Relaxed structures from a DFT study of F on N's site at the threading edge (a-type) dislocation in GaN (P63mc)

They can include metastable forms and reference structures, such as a clean host or a free molecule. Learned potentials proposed many of the starting structures, and made any amorphous part.

The defect in the dipole's cell (FGa340N339), relaxed in r2SCAN:
680
Lattice="27.1075 0 -0.0001 1.6682 27.6389 -0.0003 0 0 10.3674" pbc="T T T"
Ga 19.44 0.161 0.001
Ga 16.065 0.311 0.01
Ga 12.664 0.531 0.008
Ga 5.919 0.707 0
Ga 9.278 0.702 0.004
Ga 17.818 2.939 0.002
Ga 21.127 2.889 -0.001
Ga 14.468 3.091 0.003
Ga 11.062 3.306 0.002
Ga 7.606 3.473 0.001
Ga 18.036 8.44 0.001
Ga 21.159 8.384 -0.001
Ga 14.952 8.576 0.001
Ga 19.639 11.193 0.001
Ga 16.606 11.328 0.002
Ga 13.614 11.528 -0.001
Ga 18.172 14.08 0.003
Ga 15.19 14.288 0.002
Ga 12.212 14.508 0
Ga 19.731 16.822 0.004
Ga 16.767 17.046 0.007
Ga 13.769 17.243 0.005
Ga 10.723 17.374 0.001
Ga 24.033 19.622 0.029
Ga 18.422 19.789 0.006
Ga 15.408 19.977 0.011
Ga 12.325 20.109 0.006
Ga 9.203 20.171 0
Ga 17.318 22.628 0.016
Ga 14.075 22.799 0.009
Ga 10.847 22.896 0.003
Ga 19.335 25.127 0.016
Ga 15.915 25.405 0.012
Ga 9.255 25.64 0.001
Ga 12.565 25.573 0.006
F 25.17 22.6 1.845
N 21.159 8.384 1.948
N 24.292 8.414 1.945
N 27.404 8.537 1.942
N 14.945 8.59 1.949
N 3.33 8.759 1.934
N 11.93 8.803 1.938
N 6.156 9.163 1.888
N 9.114 9.193 1.886
N 19.642 11.199 1.942
N 22.704 11.172 1.938
N 16.613 11.346 1.945
N 25.756 11.268 1.934
N 1.647 11.487 1.933
N 13.621 11.551 1.941
N 4.583 11.79 1.918
N 10.689 11.829 1.922
N 7.632 11.93 1.915
N 21.181 13.942 1.931
N 24.212 13.984 1.922
N 18.182 14.095 1.942
N 27.187 14.224 1.928
N 15.202 14.313 1.945
N 3.053 14.476 1.925
N 12.225 14.532 1.937
N 6.095 14.636 1.927
N 9.178 14.652 1.931
N 22.697 16.642 1.886
N 19.738 16.819 1.937
N 25.633 16.958 1.921
N 1.511 17.184 1.919
N 13.778 17.265 1.946
N 4.551 17.355 1.93
N 7.638 17.42 1.936
N 10.727 17.389 1.942
N 24.002 19.719 1.932
N 26.997 19.879 1.888
N 2.945 20.062 1.93
N 6.065 20.158 1.939
N 9.202 20.175 1.946
N 28.249 22.701 1.929
N 4.385 22.839 1.941
N 19.446 0.144 1.972
N 22.8 0.154 1.967
N 16.067 0.288 1.976
N 26.216 0.327 1.957
N 2.518 0.516 1.96
N 12.666 0.499 1.973
N 5.915 0.683 1.969
N 9.276 0.68 1.973
N 17.821 2.918 1.967
N 21.129 2.869 1.964
N 24.45 2.917 1.96
N 0.721 3.066 1.96
N 14.468 3.065 1.969
N 4.141 3.263 1.966
N 11.061 3.273 1.972
N 7.603 3.461 1.982
N 19.518 5.626 1.959
N 22.768 5.617 1.956
N 16.258 5.713 1.962
N 26.042 5.69 1.956
N 2.264 5.85 1.959
N 12.949 5.879 1.966
N 5.683 6.123 1.972
N 9.536 6.155 1.974
N 18.034 8.446 1.95
N 16.777 17.073 1.95
N 21.333 19.537 1.998
N 18.438 19.808 1.951
N 15.413 19.991 1.954
N 12.327 20.117 1.951
N 17.375 22.609 1.983
N 14.093 22.788 1.967
N 7.619 22.904 1.951
N 10.851 22.888 1.958
N 22.81 24.993 1.969
N 19.337 25.136 1.987
N 26.277 25.227 1.951
N 2.58 25.425 1.952
N 15.918 25.374 1.976
N 5.937 25.575 1.957
N 9.252 25.622 1.963
N 12.565 25.551 1.968
N 20.817 22.322 2.079
Ga 22.725 18.406 2.525
Ga 19.462 2.007 2.595
Ga 22.793 2.018 2.591
Ga 16.112 2.135 2.598
Ga 26.172 2.169 2.59
Ga 12.723 2.34 2.6
Ga 2.471 2.354 2.593
Ga 5.903 2.54 2.598
Ga 9.304 2.538 2.601
Ga 21.139 4.719 2.592
Ga 17.867 4.767 2.594
Ga 24.419 4.765 2.589
Ga 0.636 4.902 2.589
Ga 14.563 4.905 2.595
Ga 4.031 5.098 2.595
Ga 11.181 5.111 2.599
Ga 7.602 5.324 2.635
Ga 19.577 7.471 2.594
Ga 22.734 7.462 2.592
Ga 25.889 7.531 2.59
Ga 16.439 7.556 2.596
Ga 1.902 7.673 2.591
Ga 13.345 7.704 2.596
Ga 4.928 7.886 2.592
Ga 10.34 7.914 2.594
Ga 21.166 10.221 2.592
Ga 18.086 10.285 2.595
Ga 24.257 10.251 2.589
Ga 15.05 10.435 2.595
Ga 27.321 10.376 2.587
Ga 3.219 10.598 2.584
Ga 12.057 10.644 2.589
Ga 6.14 10.955 2.585
Ga 9.139 10.979 2.586
Ga 19.643 13.027 2.593
Ga 22.706 12.997 2.586
Ga 25.759 13.096 2.581
Ga 16.631 13.187 2.594
Ga 1.641 13.327 2.58
Ga 13.647 13.396 2.592
Ga 4.613 13.601 2.584
Ga 10.674 13.639 2.59
Ga 7.641 13.727 2.587
Ga 21.177 15.749 2.588
Ga 24.237 15.794 2.57
Ga 18.188 15.929 2.59
Ga 27.189 16.062 2.574
Ga 15.22 16.158 2.595
Ga 3.075 16.298 2.579
Ga 12.222 16.358 2.594
Ga 6.111 16.451 2.585
Ga 9.177 16.468 2.59
Ga 19.804 18.637 2.587
Ga 25.537 18.81 2.559
Ga 16.869 18.917 2.602
Ga 1.47 18.998 2.569
Ga 13.837 19.099 2.597
Ga 4.533 19.179 2.58
Ga 7.64 19.245 2.587
Ga 10.752 19.216 2.593
Ga 18.966 21.583 2.584
Ga 26.852 21.608 2.621
Ga 15.677 21.809 2.595
Ga 2.823 21.884 2.575
Ga 12.445 21.945 2.594
Ga 6.023 21.985 2.583
Ga 9.232 22.005 2.589
Ga 20.986 24.155 2.609
Ga 17.556 24.428 2.606
Ga 24.585 24.497 2.615
Ga 28.052 24.517 2.581
Ga 14.198 24.618 2.598
Ga 4.3 24.668 2.582
Ga 7.607 24.739 2.588
Ga 10.894 24.723 2.593
Ga 22.773 26.907 2.591
Ga 19.386 26.989 2.596
Ga 26.225 27.087 2.587
Ga 15.986 27.209 2.602
Ga 2.528 27.258 2.588
Ga 5.919 27.416 2.59
Ga 12.605 27.394 2.598
Ga 9.264 27.467 2.594
Ga 7.643 8.448 2.716
Ga 22.324 21.07 2.696
N 23.21 21.342 4.443
N 24.419 4.779 4.548
N 0.631 4.922 4.548
N 16.447 7.549 4.541
N 19.58 7.467 4.542
N 22.734 7.46 4.539
N 25.884 7.528 4.535
N 1.885 7.664 4.529
N 13.366 7.69 4.535
N 4.896 7.861 4.52
N 10.377 7.885 4.522
N 7.647 8.154 4.509
N 21.165 10.209 4.535
N 24.262 10.238 4.531
N 18.08 10.268 4.537
N 15.042 10.412 4.536
N 27.33 10.358 4.527
N 3.231 10.578 4.523
N 12.049 10.622 4.529
N 6.156 10.912 4.503
N 9.126 10.937 4.502
N 19.632 13.004 4.531
N 22.711 12.978 4.524
N 25.776 13.076 4.519
N 16.61 13.156 4.534
N 1.663 13.304 4.521
N 13.628 13.371 4.534
N 4.63 13.579 4.516
N 10.658 13.615 4.522
N 7.642 13.706 4.515
N 21.169 15.722 4.521
N 24.246 15.77 4.503
N 18.153 15.885 4.528
N 27.211 16.035 4.512
N 15.2 16.131 4.539
N 3.085 16.287 4.518
N 12.207 16.338 4.534
N 6.115 16.439 4.523
N 9.171 16.454 4.528
N 22.687 18.386 4.456
N 19.73 18.569 4.511
N 25.572 18.749 4.489
N 16.853 18.892 4.545
N 1.449 19.013 4.513
N 13.827 19.083 4.544
N 4.524 19.176 4.526
N 7.635 19.241 4.533
N 10.745 19.207 4.539
N 26.589 21.709 4.506
N 2.762 21.894 4.531
N 6.004 21.993 4.539
N 9.225 22.011 4.545
N 24.585 24.318 4.524
N 28.032 24.535 4.538
N 4.29 24.685 4.544
N 7.602 24.754 4.549
N 2.521 27.286 4.549
N 19.465 2.029 4.56
N 22.797 2.034 4.555
N 16.11 2.17 4.561
N 26.17 2.191 4.551
N 2.469 2.384 4.555
N 12.72 2.372 4.564
N 5.902 2.561 4.567
N 9.301 2.56 4.571
N 21.142 4.73 4.55
N 17.87 4.781 4.553
N 14.568 4.925 4.554
N 4.025 5.123 4.557
N 11.185 5.136 4.562
N 7.601 5.333 4.593
N 18.93 21.589 4.556
N 15.667 21.811 4.557
N 12.441 21.949 4.552
N 20.989 24.24 4.584
N 17.557 24.464 4.575
N 14.196 24.64 4.563
N 10.89 24.739 4.555
N 22.783 26.908 4.565
N 19.383 27.046 4.565
N 26.211 27.085 4.55
N 15.983 27.245 4.566
N 5.916 27.439 4.555
N 12.601 27.419 4.564
N 9.262 27.488 4.559
Ga 24.723 22.435 5.034
Ga 23.965 19.638 5.072
Ga 19.435 0.181 5.193
Ga 22.796 0.187 5.184
Ga 16.053 0.334 5.196
Ga 26.215 0.36 5.181
Ga 12.662 0.531 5.192
Ga 2.522 0.551 5.181
Ga 5.918 0.705 5.184
Ga 9.277 0.701 5.188
Ga 17.816 2.945 5.187
Ga 21.129 2.893 5.184
Ga 24.451 2.946 5.181
Ga 0.722 3.099 5.18
Ga 14.464 3.097 5.187
Ga 4.143 3.299 5.181
Ga 11.061 3.306 5.185
Ga 7.605 3.472 5.185
Ga 19.519 5.637 5.182
Ga 22.767 5.631 5.18
Ga 16.261 5.725 5.181
Ga 26.039 5.705 5.176
Ga 2.259 5.865 5.172
Ga 12.955 5.891 5.176
Ga 5.688 6.151 5.169
Ga 9.535 6.186 5.171
Ga 18.035 8.439 5.185
Ga 21.158 8.382 5.183
Ga 24.291 8.411 5.18
Ga 27.4 8.528 5.179
Ga 14.95 8.575 5.185
Ga 3.324 8.739 5.178
Ga 11.94 8.782 5.182
Ga 6.19 9.108 5.159
Ga 9.087 9.138 5.158
Ga 19.637 11.185 5.186
Ga 22.706 11.161 5.182
Ga 16.603 11.325 5.186
Ga 25.764 11.254 5.178
Ga 1.659 11.466 5.174
Ga 13.613 11.529 5.182
Ga 4.604 11.764 5.171
Ga 10.671 11.801 5.176
Ga 7.635 11.906 5.172
Ga 21.176 13.922 5.185
Ga 24.22 13.968 5.177
Ga 18.164 14.065 5.189
Ga 27.203 14.199 5.169
Ga 15.188 14.288 5.186
Ga 3.07 14.456 5.173
Ga 12.21 14.509 5.183
Ga 6.104 14.62 5.175
Ga 9.174 14.636 5.179
Ga 22.703 16.633 5.191
Ga 19.701 16.754 5.2
Ga 25.636 16.923 5.155
Ga 16.763 17.047 5.192
Ga 1.514 17.169 5.168
Ga 13.768 17.244 5.19
Ga 4.557 17.342 5.174
Ga 7.639 17.41 5.179
Ga 10.722 17.375 5.185
Ga 18.438 19.777 5.22
Ga 26.948 19.863 5.166
Ga 15.415 19.974 5.199
Ga 2.932 20.053 5.168
Ga 12.329 20.108 5.19
Ga 6.062 20.153 5.177
Ga 9.202 20.171 5.184
Ga 17.344 22.624 5.207
Ga 28.188 22.705 5.16
Ga 4.364 22.846 5.173
Ga 14.093 22.796 5.192
Ga 7.614 22.912 5.18
Ga 10.852 22.895 5.186
Ga 22.744 25.038 5.207
Ga 19.295 25.219 5.226
Ga 26.28 25.245 5.178
Ga 15.912 25.404 5.2
Ga 2.583 25.454 5.176
Ga 5.939 25.595 5.18
Ga 9.254 25.638 5.185
Ga 12.566 25.57 5.19
Ga 21.267 19.212 5.333
Ga 20.492 22.505 5.333
N 24.06 19.576 7.009
N 24.923 22.486 7.022
N 26.212 0.324 7.143
N 2.517 0.516 7.144
N 21.13 2.872 7.147
N 24.449 2.917 7.145
N 0.72 3.065 7.143
N 4.14 3.263 7.149
N 19.519 5.628 7.143
N 22.768 5.619 7.14
N 16.258 5.715 7.146
N 26.042 5.691 7.14
N 2.263 5.85 7.143
N 12.947 5.881 7.149
N 18.034 8.447 7.134
N 21.159 8.386 7.132
N 24.292 8.415 7.129
N 27.403 8.538 7.126
N 14.945 8.59 7.133
N 3.331 8.758 7.118
N 11.929 8.804 7.121
N 6.155 9.163 7.071
N 9.113 9.193 7.069
N 19.642 11.202 7.127
N 22.704 11.174 7.122
N 16.611 11.344 7.129
N 25.754 11.27 7.119
N 1.648 11.483 7.115
N 13.62 11.55 7.125
N 4.582 11.791 7.102
N 10.688 11.829 7.106
N 7.632 11.93 7.099
N 21.181 13.949 7.116
N 24.207 13.993 7.109
N 18.178 14.092 7.126
N 27.191 14.213 7.108
N 15.2 14.31 7.128
N 3.052 14.478 7.11
N 12.224 14.531 7.121
N 6.094 14.636 7.111
N 9.177 14.652 7.115
N 22.694 16.692 7.107
N 19.717 16.814 7.124
N 25.646 16.922 7.091
N 16.767 17.067 7.132
N 1.509 17.191 7.107
N 13.772 17.264 7.13
N 4.551 17.356 7.114
N 7.637 17.42 7.12
N 10.725 17.388 7.125
N 21.273 19.532 7.112
N 18.404 19.81 7.141
N 26.99 19.894 7.097
N 15.396 19.991 7.138
N 2.946 20.064 7.109
N 12.319 20.117 7.134
N 6.064 20.158 7.122
N 9.199 20.175 7.129
N 28.228 22.699 7.105
N 4.373 22.836 7.125
N 14.072 22.791 7.145
N 7.613 22.904 7.134
N 10.843 22.889 7.14
N 26.281 25.223 7.135
N 2.581 25.425 7.135
N 5.935 25.574 7.14
N 9.249 25.622 7.146
N 19.446 0.149 7.16
N 22.796 0.154 7.152
N 16.056 0.308 7.161
N 12.661 0.504 7.156
N 5.914 0.684 7.152
N 9.274 0.682 7.157
N 17.82 2.922 7.152
N 14.464 3.072 7.153
N 11.059 3.275 7.155
N 7.603 3.462 7.166
N 5.682 6.123 7.155
N 9.535 6.156 7.158
N 20.526 22.436 7.163
N 17.312 22.618 7.151
N 22.789 24.989 7.172
N 19.297 25.192 7.185
N 15.904 25.384 7.159
N 12.56 25.554 7.152
Ga 25.595 18.733 7.746
Ga 26.682 21.705 7.696
Ga 24.6 24.293 7.72
Ga 19.465 2.007 7.78
Ga 22.791 2.014 7.774
Ga 16.108 2.145 7.784
Ga 26.169 2.166 7.772
Ga 12.72 2.343 7.784
Ga 2.471 2.354 7.776
Ga 5.902 2.54 7.782
Ga 9.303 2.539 7.784
Ga 21.139 4.72 7.776
Ga 17.868 4.768 7.778
Ga 24.418 4.764 7.773
Ga 0.636 4.902 7.773
Ga 14.561 4.909 7.779
Ga 4.03 5.098 7.779
Ga 11.18 5.113 7.783
Ga 7.601 5.325 7.819
Ga 19.577 7.472 7.778
Ga 22.734 7.462 7.776
Ga 25.889 7.531 7.774
Ga 16.439 7.557 7.78
Ga 1.902 7.673 7.774
Ga 13.345 7.705 7.78
Ga 4.928 7.885 7.776
Ga 10.339 7.915 7.777
Ga 21.166 10.223 7.777
Ga 18.086 10.287 7.78
Ga 24.256 10.252 7.773
Ga 15.049 10.434 7.779
Ga 27.32 10.377 7.771
Ga 3.219 10.596 7.768
Ga 12.056 10.644 7.773
Ga 6.139 10.955 7.768
Ga 9.139 10.979 7.769
Ga 19.644 13.031 7.779
Ga 22.704 13.001 7.772
Ga 25.756 13.1 7.767
Ga 16.628 13.184 7.78
Ga 1.644 13.322 7.764
Ga 13.645 13.395 7.775
Ga 4.613 13.602 7.768
Ga 10.672 13.638 7.774
Ga 7.64 13.727 7.77
Ga 21.173 15.764 7.774
Ga 24.225 15.807 7.766
Ga 18.178 15.925 7.788
Ga 27.201 16.044 7.758
Ga 15.213 16.154 7.78
Ga 3.074 16.302 7.763
Ga 12.218 16.356 7.778
Ga 6.11 16.452 7.769
Ga 9.175 16.468 7.774
Ga 22.661 18.498 7.782
Ga 19.781 18.654 7.811
Ga 16.848 18.911 7.789
Ga 1.467 19.02 7.754
Ga 13.826 19.097 7.783
Ga 4.531 19.181 7.764
Ga 7.638 19.246 7.77
Ga 10.747 19.215 7.777
Ga 23.707 21.227 7.815
Ga 18.899 21.599 7.805
Ga 15.648 21.813 7.784
Ga 2.794 21.885 7.75
Ga 12.434 21.946 7.777
Ga 6.015 21.986 7.764
Ga 9.226 22.006 7.772
Ga 20.95 24.143 7.831
Ga 17.542 24.432 7.789
Ga 28.047 24.518 7.757
Ga 14.192 24.62 7.782
Ga 4.298 24.666 7.764
Ga 7.605 24.739 7.771
Ga 10.89 24.724 7.777
Ga 22.778 26.878 7.779
Ga 19.376 27.015 7.797
Ga 26.211 27.065 7.765
Ga 15.982 27.215 7.786
Ga 2.524 27.258 7.769
Ga 5.918 27.416 7.772
Ga 12.602 27.396 7.781
Ga 9.263 27.468 7.777
Ga 7.643 8.448 7.899
N 19.466 2.017 9.746
N 22.794 2.03 9.74
N 16.115 2.158 9.748
N 26.172 2.198 9.734
N 2.471 2.388 9.738
N 12.721 2.372 9.748
N 21.141 4.728 9.735
N 17.871 4.777 9.737
N 24.418 4.779 9.732
N 0.631 4.925 9.731
N 14.571 4.921 9.739
N 4.026 5.125 9.741
N 11.186 5.136 9.746
N 16.449 7.548 9.725
N 19.58 7.467 9.726
N 22.733 7.46 9.723
N 25.882 7.529 9.719
N 1.885 7.666 9.713
N 13.367 7.689 9.719
N 4.896 7.861 9.704
N 10.378 7.885 9.706
N 7.647 8.154 9.692
N 21.166 10.211 9.719
N 24.26 10.241 9.715
N 18.083 10.271 9.721
N 15.045 10.413 9.721
N 27.327 10.362 9.711
N 3.23 10.577 9.707
N 12.05 10.621 9.713
N 6.157 10.911 9.686
N 9.127 10.936 9.686
N 19.638 13.013 9.716
N 22.709 12.987 9.709
N 25.767 13.087 9.705
N 16.617 13.161 9.72
N 1.663 13.301 9.705
N 13.63 13.369 9.718
N 4.631 13.577 9.699
N 10.659 13.614 9.706
N 7.643 13.705 9.698
N 21.171 15.743 9.699
N 24.228 15.804 9.694
N 18.172 15.902 9.723
N 27.216 16.026 9.698
N 15.201 16.128 9.723
N 3.09 16.283 9.701
N 12.207 16.336 9.718
N 6.117 16.437 9.706
N 9.172 16.453 9.711
N 22.653 18.515 9.696
N 19.774 18.615 9.732
N 25.602 18.728 9.678
N 16.835 18.881 9.73
N 1.476 19.008 9.695
N 13.819 19.081 9.729
N 4.535 19.173 9.709
N 7.638 19.239 9.717
N 10.744 19.206 9.723
N 23.679 21.338 9.654
N 26.732 21.723 9.686
N 15.625 21.816 9.747
N 2.806 21.894 9.711
N 12.427 21.949 9.736
N 6.017 21.992 9.721
N 9.225 22.01 9.728
N 24.641 24.334 9.724
N 28.051 24.547 9.726
N 14.192 24.643 9.747
N 4.297 24.689 9.728
N 10.889 24.74 9.739
N 7.604 24.756 9.733
N 26.22 27.104 9.732
N 2.526 27.294 9.732
N 5.918 27.443 9.738
N 12.6 27.422 9.748
N 9.262 27.49 9.743
N 5.902 2.563 9.751
N 9.301 2.562 9.754
N 7.601 5.334 9.777
N 18.793 21.606 9.757
N 21.014 24.112 9.801
N 17.545 24.468 9.758
N 22.788 26.883 9.753
N 19.395 27.006 9.765
N 15.982 27.247 9.751
Ga 25.008 22.502 10.118
Ga 6.191 9.108 10.343
Ga 9.087 9.137 10.341
Ga 22.673 16.725 10.335
Ga 1.518 17.166 10.346
Ga 26.98 19.871 10.314
Ga 28.261 22.715 10.335
Ga 26.297 25.274 10.344
Ga 22.795 0.179 10.361
Ga 26.221 0.369 10.359
Ga 2.525 0.555 10.364
Ga 24.45 2.945 10.362
Ga 0.723 3.102 10.362
Ga 4.144 3.301 10.364
Ga 19.519 5.636 10.366
Ga 22.766 5.63 10.363
Ga 16.263 5.723 10.365
Ga 26.038 5.706 10.36
Ga 2.259 5.867 10.355
Ga 12.957 5.889 10.36
Ga 5.688 6.151 10.353
Ga 9.535 6.186 10.355
Ga 24.29 8.413 10.364
Ga 27.399 8.53 10.362
Ga 3.325 8.74 10.362
Ga 11.941 8.781 10.365
Ga 22.705 11.168 10.365
Ga 25.76 11.261 10.361
Ga 1.658 11.464 10.358
Ga 4.604 11.763 10.355
Ga 10.672 11.8 10.36
Ga 7.636 11.906 10.355
Ga 21.179 13.945 10.366
Ga 24.209 13.993 10.357
Ga 27.204 14.195 10.356
Ga 3.071 14.454 10.355
Ga 6.105 14.618 10.359
Ga 9.175 14.635 10.363
Ga 25.646 16.916 10.353
Ga 4.56 17.34 10.358
Ga 7.641 17.409 10.363
Ga 21.264 19.721 10.356
Ga 2.949 20.053 10.352
Ga 6.068 20.153 10.361
Ga 20.727 22.109 10.366
Ga 4.387 22.849 10.353
Ga 7.62 22.914 10.364
Ga 22.761 24.987 10.352
Ga 2.593 25.464 10.358
Ga 5.943 25.599 10.363
